DFT results

With DFT-r2SCAN, we obtain for ordered LiGeAs0.25P0.75 (R3m) a hole mass (harmonic mean over directions) of 0.435 m_e and a highest zone-centre vibration of the computed cell of 365.5 cm⁻¹.
Calculations on CaRhN (P42/mmc) with DFT-PBEsol yield a density of states within about 0.2 eV of the Fermi level of 0.452 states/eV per atom, a shear modulus (Hill average) of 54.65 GPa, a Young's modulus (Hill average) of 140.4 GPa, an elastic constant C11 of 377.6 GPa, an elastic constant C12 of 74.51 GPa and an elastic constant C13 of 69.71 GPa.
With DFT-PBEsol, we obtain for Cs4Au2PSb (Amm2) (remark: doubtful) a mean electronic relative permittivity of 7.409 and a long-wavelength refractive index (mean over directions) of 2.722.
Calculations on PbGe8Si3 (P3m1) (+2.25% shear strain between [1-100] and [11-20]) with WC yield an energy relative to the unstrained cell of 0.796 meV/atom and a shear stress of 0.710 GPa.
With PET-MAD-S 1.6 (machine-learned potential), we obtain for InGa3As3Sb (P3m1) a lowest optical phonon at the zone centre (negative if imaginary) of 41.95 cm⁻¹.
With DFT-PBEsol, we obtain for Sb4AlP4As (I-4m2) (on the lattice of In4AlP4As) (remark: without LO-TO splitting) a top optical phonon of 499 cm-1.
Calculations on In2TaAlB8 (P6/mmm) with SevenNet-l3i5 (machine-learned potential) yield a lowest optical phonon at the zone centre (negative if imaginary) of -38.52 cm⁻¹.
Calculations on YSeF (P4/nmm) with rev-vdW-DF2 yield an energy of formation of -2.99 eV/atom.
With rSCAN, we obtain for TiMoGe (Pmm2) a density of states within about 0.2 eV of the Fermi level of 0.480 states/eV per atom.
Calculations on YAgSe2 (P3m1) with DFT (LDA) yield a mean electronic relative permittivity of 8.459, a long-wavelength refractive index (mean over directions) of 2.908 and a birefringence (extraordinary less ordinary index) of -0.043.
With DFT-PBEsol, we obtain for In3Ga3AlAs7 (R3m) an energy of formation of -0.25 eV/atom.
Calculations on Al2SiTe (I-42d) (+0.75% shear strain between [001] and [100]) with PET-OMat-S (machine-learned potential) (remark: without LO-TO splitting) yield a top optical phonon of 458 cm-1.